Computed values

We ran r2SCAN meta-GGA on the (101̄0) surface of Mg-La-Zn compound MgLa₃Zn₄ (R3̄m, no. 166) (film thickness 5.8 Å) and found that its surface energy is 0.9 J/m².
When the (001) surface of barium nickel nitride (Ba₂NiN₂) (I4/mmm, no. 139) (film thickness 12.6 Å) is calculated with BEEF-vdW (remark: doubtful: it includes the strain energy of another functional's geometry), the surface energy is 0.5 J/m².
When the (100) surface of Pt-Cu-Ga compound Pt₂CuGa (I4/mmm, no. 139) (film thickness 4.0 Å) is calculated with MS-PBEl (remark: doubtful: it includes the strain energy of another functional's geometry), the surface energy is 1.8 J/m².
When the (001) surface of nickel titanium oxide (NiTi₂O₅) (Cmcm, no. 63) (film thickness 4.9 Å) is calculated with LDA+U (remark: doubtful: it includes the strain energy of another functional's geometry), the surface energy is 1.9 J/m².
When the HfTeH₂ (112̄0) surface (R3m, no. 160) (film thickness 5.3 Å) is calculated with HSE06 hybrid DFT, the surface energy is 0.6 J/m².
When the (112̄0) surface of Zr-Cu-Al compound ZrCuAl (P6̄m2, no. 187) (film thickness 4.2 Å) is calculated with WC (remark: doubtful: it includes the strain energy of another functional's geometry), the surface energy is 2.0 J/m².
When the (101̄1) surface of niobium nitride (Nb₃N₂) (R3̄c, no. 167) (film thickness 4.3 Å) is calculated with HISS (remark: doubtful: it includes the strain energy of another functional's geometry), the surface energy is 2.5 J/m².
We ran PET-OMat-S (machine-learned potential) on the (101) surface of Au2Sn (I4/mmm) (6.8 Å film) and found that its surface energy is 0.4 J/m².
When the (101̄0) surface of Cr-Al compound Cr₂Al (P3̄m1, no. 164) (film thickness 7.0 Å) is calculated with r2SCAN meta-GGA, the surface energy is 3.4 J/m².
When the (0001) surface of Au-Ag compound Au₂Ag₃ (R3̄m, no. 166) (film thickness 11.8 Å) is calculated with HSE06 hybrid DFT (remark: doubtful: it includes the strain energy of another functional's geometry), the surface energy is 0.8 J/m².
When the (001) surface of scandium platinum germanide (ScPtGe) (Pnma, no. 62) (film thickness 14.8 Å) is calculated with DFT-LDA (remark: doubtful: it includes the strain energy of another functional's geometry), the surface energy is 1.9 J/m².
We ran SCAN on the (100) surface of Li2RaSnSe4 (I-42m) (10.7 Å film) (remark: doubtful: it includes the strain energy of another functional's geometry) and found that its surface energy is 0.4 J/m².